Calculations on the Si-F pair (Si_La–F_O) in hexagonal lanthana in P-3m1 (charge +1, spin 1/2, on the O site with 6 La at a mean 2.73 Å, about C1 symmetry, nucleus: La with 7 O at 2.32 to 2.88 Å, 3.76 Å from the atom with the most spin) with HSE06 (remark: hardly checked against measurements for such a metal; this charge is never the stable one; the cell is far too small for this state; the orbital term is left out, and may be large; the isotropic part lacks core polarization) yield an isotropic HFCC for lanthanum-139 of 63.0 MHz and a ¹³⁹La dipolar hyperfine term A_dip (A∥ = A_iso + 2A_dip) of 4.65 MHz.
Calculations on the Zr-Lu pair (Zr_Hf–Lu_Hf) in monoclinic hafnia in P2₁/c (charge 0, spin 1/2, about C1 symmetry, nucleus: Lu with 7 O at 2.14 to 2.33 Å, part of the defect, 2.25 Å from the atom with the most spin) with PBEsol on HSE06 geometries (remark: the isotropic part lacks core polarization) yield a ¹⁷⁵Lu isotropic hyperfine parameter a of -19.5 MHz and an anisotropic ¹⁷⁵Lu hyperfine constant b (A∥ = a + 2b) of 2.35 MHz.
With PBEsol on rescaled r²SCAN geometries, we obtain for He bound to the O vacancy in ruthenium(IV) oxide (RuO₂) in P4₂/mnm (remark: not checked against measurements; run without spin, though r2SCAN would give the crystal moments; it has a very soft mode at the vacancy, so its vibrations are rough) a log10 of the vacancy concentration per host atom required to trap 50% of the He at 100 °C of -16.8, a log10 of the vacancy concentration per host atom required to trap 50% of the He at 400 °C of -9.7 and a log10 of the vacancy concentration per host atom required to trap 50% of the He at 800 °C of -6.5.
With HSE06, we obtain for the vacancy-Te pair (v_P–Te_P) in zinc-blende gallium phosphide in F-43m (charge +1, spin 1/2, about C1 symmetry, nucleus: P with 4 Ga at 2.35 to 2.36 Å, 5.91 Å from the atom with the most spin) (remark: this charge is never the stable one) an atomic spin population (Voronoi partitioning) of 0.032 electrons, a s-orbital spin population in the atom's PAW sphere of 0.005 electrons, a p-projected spin magnetization within the atom's PAW sphere of 0.015 electrons and a d-orbital spin population in the atom's PAW sphere of 0.001 electrons.
With r²SCAN+rVV10, we obtain for the reaction H2 → H* + H* (dissociative adsorption) on Cu(100) surface, no adsorbates or surface termination groups (1.01 nm² simulation cell) (remark: not checked against measurements) an adsorption energy before reaction (negative if bound) of -0.08 eV and an E_rxn (product vs. separated reactants) of -0.64 eV.
With ωB97X-D3(BJ), we obtain for the gas-phase protolysis Rh(acac)(cod) + (CH3)3CNH2 → Rh((CH3)3CNH)(cod) + Hacac (Hacac: acetylacetone (enol), acac: acetylacetonate, cod: 1,5-cyclooctadiene) a ΔS_rxn at 298 K and 1 bar of 13.4 J/(mol K) and a change in zero-point energy on reaction of -5.1 kJ mol⁻¹.
Calculations on the Y-Ca pair (Y_Al–Ca_Al) in α-aluminum oxide in R-3c (charge 0, spin 1/2, about C1 symmetry, nucleus: Ca with 6 O at 2.04 to 2.47 Å, part of the defect, 2.47 Å from the atom with the most spin) with HSE06 yield an eQV_zz/h for ⁴³Ca of -6.02 MHz, an asymmetry parameter η of 0.41, an atomic spin population (Voronoi partitioning) of -0.002 electrons, a s-orbital spin population in the atom's PAW sphere of -0.002 electrons, a p-projected spin magnetization within the atom's PAW sphere of 0.001 electrons and a d-orbital spin population in the atom's PAW sphere of -0.003 electrons.
With r²SCAN+rVV10, we obtain for a superlattice of alternating (100) layers of anatase TiO₂ and ZrO₂ (P21/m phase, 3/1 cation-layer periodicity, no external stress) (remark: not checked against measurements) an effective coordination number (ECN) of zirconium of 5.9, a largest Zr displacement magnitude u_max from ideal positions of 0.13 angstrom and a largest O displacement magnitude u_max from ideal positions of 0.31 angstrom.
Calculations on TaI5 adsorbed on Al-terminated Al3Ta(110) precovered with 7.2 CH3 per nm² (1.4 nm² cell) with optB88-vdW//rev-vdW-DF2 (remark: the same calculation in rev-vdW-DF2 missed its lab check on clean surfaces; an adsorbed state may be short-lived; the layer has a lower arrangement that the search missed; it binds differently on the clean surface) yield a change in adsorption energy relative to the clean surface (positive = weaker binding) of 1.88 eV.
With HSE06, we obtain for substitutional vanadium on the Y site in cubic yttria (Y site in a shell of 6 O, mean radius 2.28 Å, charge states +1 and 0 with net moments of 1 μB and 2 μB respectively) (remark: the host also self-traps holes; such energies were too low in their lab check) a classical (Franck-Condon) emission energy for radiative hole capture at charge 0 of 1.40 eV and a vertical photoionisation energy for hole release from charge state +1 of 3.80 eV.
Calculations on B on As's site in zinc-blende AlAs in F-43m (neutral, 2 unpaired electrons, 1e20 defects/cm³) with r²SCAN + T-matrix and Boltzmann transport (remark: this method missed its lab check; leaves out scattering by the defect's spin or reorientation; rough, as its electronic state depends on the k-points; sensitive to a small gap between the defect's levels) yield a κph at T = 200 K of 24.6 W/mK, a κph at T = 400 K of 18.0 W/mK and a κph at T = 600 K of 14.3 W/mK.
Calculations on N on O's site with added H near the interface of amorphous SiO2 on amorphous InGaZnO4 (model 2) (3.5 Å into the amorphous InGaZnO4 from interface 2) with HSE06 (remark: one site in one model; includes a wider rearrangement of the stack; not checked against measurements) yield a passivation reaction energy at the midgap Fermi level of amorphous InGaZnO₄, chemical potential set by H₂ molecules (negative if exothermic) of -1.92 eV.
Calculations on an O atom (bonded to 2 In and 2 Zn; 2.84 Å from the defect) at an O vacancy with one H 2.5 Å away (charge -1; as H on metal; the missing O was bonded to 3 In and 1 Zn; the metals nearest to the vacant site are In at 1.6 Å, In at 1.8 Å, Zn at 2.7 Å, In at 2.7 Å and In at 3.3 Å) in a-InGaZnO (In:Ga:Zn = 5:1:3) with LAK on r²SCAN geometries (remark: such values missed their lab check; a learned potential made the glass; metals trap two of the electrons, and in HSE06 such forms are almost never as stable as charge +1) yield a ¹⁷O quadrupole coupling C_Q (eQV_zz/h) of 2.14 MHz.
With r2SCAN, we obtain for the H-La pair (Hᵢ–La_Zr) in HZO (HfZrO₄) in Pc (polar o-phase, (001) planes stacked Hf/Zr/Hf/Zr, q = 0) (remark: such values missed their lab check, which had only other elements; the frozen core may make Hf's shifts 10 to 20% too large) an initial-state Hf 4f core-level binding energy shift relative to the pristine crystal for an atom 2.7 Å from the defect center of 0.03 eV and an initial-state Hf 4f core-level binding energy shift relative to the pristine crystal for an atom 3.8 Å from the defect center of -0.15 eV.
With optB86b-vdW on r²SCAN geometries, we obtain for Nb solute in hafnium (Hf) in P6₃/mmc (remark: the same calculation in r2SCAN missed its lab check on differences between solutes) an equilibrium activation enthalpy of vacancy-assisted diffusion, with its most stable site as the zero of energy of 2.97 eV.
With PBEsol, we obtain for a cluster of 4 titanium atoms on the otherwise adsorbate-free (110) face of rutile TiO₂ (lowest total energy among the structures sampled, no cluster-surface reaction) (remark: the same calculation in r2SCAN+rVV10 missed its lab check; the intact adatom is only metastable; a larger cell may hold a lower, longer shape; rests on an intact structure that is metastable against reacting with the surface; its magnetic state differs between methods; depends on the slab's thickness) an average adatom–adatom binding energy per atom of the cluster, isolated-adatom reference (positive = attractive) of -0.37 eV.
With HSE06 on r²SCAN geometries, we obtain for a Ga atom (bonded to 4 O; 3.59 Å from the defect) at an O vacancy with one H 2.2 Å away (charge -1; as H on metal; the missing O was bonded to 2 Ga and 1 Zn; the metals nearest to the vacant site are Ga at 1.4 Å, Ga at 1.6 Å, Zn at 2.4 Å, Ga at 2.7 Å and Zn at 3.1 Å) in amorphous gallium-zinc oxide (5:1 Ga:Zn) (remark: such values missed their lab check; a learned potential made the glass; metals trap two of the electrons) a ⁷¹Ga quadrupole coupling C_Q (eQV_zz/h) of -7.4 MHz.
Calculations on BHOC(CH₃)(CHC(CH₃)(O))* → BOC(CH₃)(CHC(CH₃)(O))* + H* on Rh(100) with harmonic transition-state theory on rev-vdW-DF2 (remark: this method missed its lab check on barriers) yield a log10(k_rev/s⁻¹) at 300 °C, per site at unit coverages of 5.1.
Calculations on the aqueous cleavage of the Si-C bond of Si(OH)3-CH3 (a cluster model of a low-k organosilicate) by acid hydrolysis with H3O⁺ (6 further explicit waters, etchant at 1 mol/L, dissociative path) with ωB97M-V/SMD//B3LYP-D4 (remark: this method missed its lab check; probably too high, as the hydronium must stay beside the bond) yield a Gibbs free energy barrier at 25 °C (largest rise from the reactants or any preceding minimum) of 172.5 kJ mol⁻¹, a decadic logarithm of the Eyring–Polanyi rate per bond in s⁻¹ at 25 °C with etchant at 1 mol dm⁻³ of -17.4 and a log k2 (Eyring, per bond, k2 in M⁻¹ s⁻¹, 25 °C, infinite dilution) of -17.4.
With RPBE//rev-vdW-DF2, we obtain for the reaction H2O* + O* → 2 OH* on Si-terminated Mo3Si(110) precovered with 11.8 O per nm² (periodic surface cell of 1.35 square nanometres) (remark: the surface itself rearranges; the layer has a lower arrangement that the search missed; the layer rearranges into a higher form than its reference, and a lower one may exist; the top lies below the separated reactants or products) an Ea of the reverse step, with the products adsorbed apart as the reference of 1.25 eV.
Calculations on reconstructed α-cristobalite SiO₂(101) bearing NH₂, after adsorption of 1.2 HF/nm² (in-plane supercell area: 1.63 nm2) with r²SCAN+rVV10 (remark: from a provisional projection; the surface is metastable, as it has a lower form) yield a mean ICOHP in the starting surface of the silicon–oxygen back bonds that remain intact, surface Si subsequently bonded to 1 added F of -8.91 eV and a mean ICOHP of remaining silicon–oxygen back bonds after the modification at surface Si attached to 1 added F of -9.21 eV.
Calculations on the gas-phase dissociative ionization e⁻ + SbCl3(OMe2) → SbCl3 + Me2O⁺ + 2 e⁻ with PBE0-D3(BJ)//ωB97X-D3(BJ) (remark: not checked against measurements) yield a 0 K thermochemical limit for the reaction of 9.96 eV.
Calculations on Al-for-Mo substitution at the (211) twin boundary in C11b MoSi₂ (Mo substitutional site, 1.6 Å off the boundary plane, 1 solute/0.85 nm²) with r2SCAN (remark: not checked against measurements) yield a solute segregation energy, referenced to a substitutional site in bulk MoSi₂ (negative values favour segregation) of -1.33 eV.
With r2SCAN, we obtain for an O atom (bonded to 2 In and 1 Ga; 2.42 Å from the defect) at an O vacancy with two H 3.6 and 3.9 Å away (charge +2; as one H on metal and a hydroxyl; the missing O was bonded to 1 In and 3 Zn; the metals nearest to the vacant site are Zn at 1.7 Å, Zn at 2.2 Å, Zn at 2.2 Å, In at 2.5 Å and Zn at 3.0 Å) in a-InGaZnO (In:Ga:Zn = 2:1:3) (remark: such values missed their lab check; a learned potential made the glass) a ¹⁷O quadrupole coupling C_Q (eQV_zz/h) of 4.92 MHz and an electric field gradient asymmetry parameter of 0.54.